CaCoN (P42/mmc), (001) surface
functional: DFT-r2SCAN
specific surface energy: 1.37 J m⁻²